Calculated properties

| Formula | Symmetry | Case | Method | Remark | Result |
|---|---|---|---|---|---|
| Ag2Ti2VO6(PO4) | P21 | - | hybrid DFT (HSE06) | - | computed bandgap energy 3.13 eV |
| GaBiTe | R$\bar{3}$m | - | hybrid DFT (HSE06) | - | computed bandgap energy 0.00 eV |
| BeRh2O4 | Fd-3m | - | DD-r2SCANH with spin-orbit coupling | - | excess of the smallest direct bandgap over the fundamental bandgap at the DD-r2SCANH level 0.19 eV |
| HfTe$_{2}$O$_{6}$ | C2/m | - | DFT (r2SCAN) | - | bulk modulus 33 GPa |
| BaGa4O7 | C2/c | - | DFT (r2SCAN) | - | shear elastic modulus 37 GPa; Young's modulus of elasticity 99 GPa |
| Ge$_{2}$NbN$_{4}$ | P6$_{3}$/mmc | - | DFT (r2SCAN) | the magnetic order is undecided | highest magnetic moment on any atom 0.38 μB; spontaneous magnetization 0.13 T; unsigned degree of spin polarisation at E$_{F}$ 68 %; ferromagnetic stabilization energy relative to the lowest competing magnetic order 1 meV per magnetic atom |
| Sc$_{2}$O$_{2}$S | P6$_{3}$/mmc | temperature: 300 | Boltzmann equation in PET-MAD, on a structure that the potential relaxed and DFT didn't | - | mean lattice thermal conductivity κ$_{L}$ at room temperature (BTE, machine learning potential) 13.98 W/mK; κ$_{L}$ along the highest-κ$_{L}$ direction (BTE, MLIP, 300 K) 16.05 W/mK; phonon thermal conductivity κ$_{ph}$ in the direction where it is lowest, from the Boltzmann equation with an ML potential at room temperature 9.84 W/mK; max/min LTC anisotropy at room temperature (MLIP-BTE) 1.63; average lattice thermal conductivity without isotope scattering at room temperature from the Boltzmann transport equation with a machine-learned interatomic potential 14.13 W/mK; mean ratio of phonon linewidth to phonon frequency at room temperature from the Boltzmann equation with MLIP force constants 1.04 % |
| Al$_{2}$Y | P6/mmm | - | DFT (r2SCAN) | - | V/N 21.0 Å^3/atom |
| Au6Ge5S9 | P2221 | - | r2SCAN+rVV10 | - | mass density 6.92 g/cm3; ΔE vs. competing phases 88 meV/atom; cohesive energy 3.72 eV atom⁻¹; DOS at E$_{F}$ 0.16 per eV per atom |
| Zn$_{6}$TlNaK$_{2}$O$_{8}$ | P1 | - | DFT (r2SCAN) | - | V/N 14.4 Å^3/atom |
| Zn4Zr3TiN8 | P3m1 | (02-21) surface | DFT (r2SCAN) | may be polar | E$_{surf}$ 1.37 J/m² |
| PbRb$_{2}$Ge | C2 | - | r2SCAN+rVV10 | - | E$_{f}$ -0.29 eV atom⁻¹ |
| Ga3OCl5 | P-1 | (111) surface | r2SCAN+rVV10 | - | E$_{surf}$ 0.19 J/m² |
| GaHg$_{2}$CuTe$_{4}$ | Pmn2$_{1}$ | (010) slab | r2SCAN+rVV10 | - | ionization potential 4.81 eV |
| Nd2SnS4 | I-42d | (112) face | DFT (r2SCAN) | - | E$_{surf}$ 0.52 J/m² |
| Ga$_{2}$Be$_{2}$O$_{5}$ | Ima2 | (301) slab | DFT (PBEsol) | - | E$_{surf}$ 1.00 J/m² |